Simulation summary

With r²SCAN+rVV10, we obtain for BiInK2 [Pbcm] a volume of 36.1 Å³/atom.
With DFT-r2SCAN, we obtain for ScNaS2 [R-3m] a volume of 20.0 Å³/atom.
With r²SCAN+rVV10, we obtain for Ga7Pt4La3 [C2/m] a volume of 19.4 Å³/atom.
Calculations on Ba3V2O7 [I4/mmm] with r²SCAN+rVV10 yield a volume of 13.6 Å³/atom.